[HISS] interstitial hydrogen close to the interface between Al2O3 and GaN(0001), 0.6 Å into amorphous Al2O3 from interface 1, Ga face (0001) of GaN against Al2O3, bonded to 1 O at charge +1 and to 1 Al at charge -1 (remark: one site in one model; one charge is only metastable; its depth differs with its charge; the same calculation in HSE06 missed its lab check): transition level above valence band of GaN (+1/0) = 5.44 eV
[r²SCAN] near-interface H_i at the GaN(0001)/pseudomorphic Al0.25Ga0.75N interface, 2.7 Å into the GaN from interface 1, the Ga face, (0001), of GaN against Al0.25Ga0.75N, bonded to 1 Ga + 1 N at charge +1, bonded to 3 Ga at charge -1 (remark: one site in one model; one charge is only metastable; the same calculation in HSE06 missed its lab check): transition level above valence band of GaN (+1/0) = 2.99 eV
[r²SCAN] •N≡Ga3 center near the SiO2 interface with polar GaN surfaces, 1.1 Å from the SiO2/N-face GaN(000-1) interface (interface 2), on the GaN side (remark: one site in one model; one charge is only metastable; the same calculation in HSE06 failed its lab check on Si and SiC): transition level above valence band of GaN (+1/0) = -0.73 eV
[HSE] N vacancy near the Si3N4/GaN interface, polar faces of GaN, 1.4 Å into GaN from interface 1, Ga-polarity (0001) face of GaN touching Si3N4, 4 bonds to Ga (remark: one site in one model; a metastable level; this method missed its lab check): transition level above valence band of GaN (+3/+2) = 0.53 eV, transition level below conduction band of GaN (+3/+2) = 2.68 eV, transition level above valence band of amorphous Si3N4 (+3/+2) = -0.01 eV, transition level below conduction band of amorphous Si3N4 (+3/+2) = 4.45 eV, transition level above valence band of GaN (+2/+1) = 0.36 eV, transition level below conduction band of GaN (+2/+1) = 2.85 eV